CaHoV$_{2}$O$_{6}$ (Pc); r2SCAN+U (remark: 4f moments left out); maximum magnetic moment on an individual atom 1.41 μB; volume magnetization μ$_{0M}$ 0.32 T; min(E$_{non}$-FM) − E$_{FM}$ 2 meV per magnetic atom
CdInAsS(11$\bar{2}$0) (R3m); r2SCAN+rVV10; ionization energy 5.5 eV
Ta$_{6}$Cr$_{3}$Co$_{3}$C$_{2}$ (Imm2); r²SCAN; modulus of rigidity (G) 136 GPa; modulus of elasticity 339 GPa
Na$_{2}$PdBr$_{6}$(10$\bar{2}$) (P2$_{1}$/c); r2SCAN+rVV10; ionization energy 6.9 eV
CdGa$_{4}$As$_{4}$S(11$\bar{2}$0) (R3m); r²SCAN; surface energy 0.7 J/m²
CsAg2BiS3 (P21/c); r2SCAN+rVV10; calculated density 5.92 g cm⁻³; formation energy with respect to competing phases -1 meV atom⁻¹; E$_{coh}$ 3.29 eV/atom
LiSc2O3 (Cmmm), (010) surface; r2SCAN+rVV10; surface energy 1.2 J/m²
Ba$_{24}$Sr$_{7}$MnO$_{32}$ (R3m); r²SCAN; modulus of rigidity (G) 31 GPa; modulus of elasticity 81 GPa